Computed values

Formula & Symmetry & Theory & Result \\
\hline
BaAs & P$\bar{6}$2m, no. 189 & r2SCAN+rVV10 & number of electrons in occupied 5p states per Ba atom 6.0; centroid of the occupied Ba 5p PDOS (E$_{VBM}$ = 0) -13.15 eV; number of electrons in occupied 4s states per As atom 1.8; centroid of the occupied As 4s PDOS (E$_{VBM}$ = 0) -9.49 eV; number of electrons in occupied 4p states per As atom 4.5; centroid of the occupied As 4p PDOS (E$_{VBM}$ = 0) -1.50 eV \\
BaUO$_2$(PO$_4$)F & P2$_1$/c, no. 14 & r2SCAN meta-GGA & number of electrons in occupied 3p states per P atom 1.0; centroid of the occupied P 3p PDOS (E$_{VBM}$ = 0) -4.55 eV; number of electrons in occupied 2p states per O atom 4.8; centroid of the occupied O 2p PDOS (E$_{VBM}$ = 0) -2.30 eV; number of electrons in occupied 2p states per F atom 5.5; centroid of the occupied F 2p PDOS (E$_{VBM}$ = 0) -3.20 eV \\
HfZrMnRu & P4mm, no. 99 & r2SCAN meta-GGA & number of electrons in occupied 4d states per Ru atom 7.4; Ru 4d-band center vs. E$_F$ (occupied states) -2.71 eV \\
K$_2$ZnCl$_2$F$_2$ & I4/mmm, no. 139 & r2SCAN meta-GGA & number of electrons in occupied 3p states per K atom 6.0; centroid of the occupied K 3p PDOS (E$_{VBM}$ = 0) -10.63 eV; number of electrons in occupied 3d states per Zn atom 10; centroid of the occupied Zn 3d PDOS (E$_{VBM}$ = 0) -4.01 eV; number of electrons in occupied 3p states per Cl atom 5.7; centroid of the occupied Cl 3p PDOS (E$_{VBM}$ = 0) -0.81 eV \\
SrCaSn & P6$_3$/mmc, no. 194 & r2SCAN meta-GGA & number of electrons in occupied 5s states per Sn atom 1.7; Sn 5s-band center vs. E$_F$ (occupied states) -7.06 eV; number of electrons in occupied 5p states per Sn atom 4.5; Sn 5p-band center vs. E$_F$ (occupied states) -1.62 eV \\
KPt$_2$Pb$_2$ & C2/m, no. 12 & r2SCAN meta-GGA & number of electrons in occupied 6p states per Pb atom 2.4; Pb 6p-band center vs. E$_F$ (occupied states) -2.87 eV \\
C$_3$H$_5$F$_6$FeN$_4$O$_3$P & P$\bar{1}$, no. 2 & r2SCAN+rVV10 & number of electrons in occupied 3d states per Fe atom 6.3; centroid of the occupied Fe 3d PDOS (E$_{VBM}$ = 0) -1.36 eV; number of electrons in occupied 2p states per C atom 2.9; centroid of the occupied C 2p PDOS (E$_{VBM}$ = 0) -4.08 eV; number of electrons in occupied 3p states per P atom 0.8; centroid of the occupied P 3p PDOS (E$_{VBM}$ = 0) -7.07 eV \\
Ir$_4$PrB$_4$ & P4$_2$/n, No. 86 & r2SCAN meta-GGA & number of electrons in occupied 5d states per Pr atom 2.1; Pr 5d-band center vs. E$_F$ (occupied states) -3.44 eV; number of electrons in occupied 5d states per Ir atom 7.8; Ir 5d-band center vs. E$_F$ (occupied states) -4.02 eV; number of electrons in occupied 2p states per B atom 2.5; B 2p-band center vs. E$_F$ (occupied states) -5.29 eV \\
La$_3$CoAl & C2/m, no. 12 & r2SCAN meta-GGA & number of electrons in occupied 3p states per Al atom 2.1; Al 3p-band center vs. E$_F$ (occupied states) -1.54 eV \\
Ge3Se2S & C2/m & r2SCAN meta-GGA & number of electrons in occupied 4s states per Ge atom 1.9; Ge 4s-band center vs. E$_F$ (occupied states) -7.76 eV; number of electrons in occupied 4p states per Ge atom 1.9; number of electrons in occupied 4p states per Se atom 4.4; Se 4p-band center vs. E$_F$ (occupied states) -4.04 eV; number of electrons in occupied 3p states per S atom 4.5 \\
Fe2VTe4 & C2/m & r2SCAN meta-GGA & number of electrons in occupied 3d states per Fe atom 6.6; Fe 3d-band center vs. E$_F$ (occupied states) -3.49 eV; number of electrons in occupied 3d states per V atom 3.9; V 3d-band center vs. E$_F$ (occupied states) -1.61 eV; number of electrons in occupied 5s states per Te atom 1.9; Te 5s-band center vs. E$_F$ (occupied states) -11.63 eV \\
Ti$_5$NbBi$_2$ & I4/mmm, no. 139 & r2SCAN meta-GGA & number of electrons in occupied 3d states per Ti atom 2.9; Ti 3d-band center vs. E$_F$ (occupied states) -1.28 eV; number of electrons in occupied 4d states per Nb atom 4.5; Nb 4d-band center vs. E$_F$ (occupied states) -1.46 eV; number of electrons in occupied 6s states per Bi atom 1.6; Bi 6s-band center vs. E$_F$ (occupied states) -11.92 eV \\